First-principles data

| Formula | System | Functional | Remark | Hf 4f7/2 binding energy shift relative to the substrate peak [eV] |
|---|---|---|---|---|
| monoclinic HfO2(001) after amination, with bridge-bonded NH2 at 3.8 nm⁻² and bridge-bonded OH at 3.8 nm⁻² | surface Hf atom (bonded to 5 O and N, and to F of the adsorbate; 1.1 Å below the adsorbate-free surface's top heavy atom; Hf-O 2.02 to 2.31 Å, Hf-N 2.23 Å, Hf-adsorbate F 2.01 Å) beside reacted ClF3 (split into ClF (with no bond to the surface) and 2 × F (on Hf)), 0.95 nm⁻² coverage | HSE06 ΔSCF on r2SCAN+rVV10 geometries | its lab check passed, but had no case like this; the surface is metastable, as it has a lower form; other products may be lower; less sure for a transition metal in a compound | -0.12 |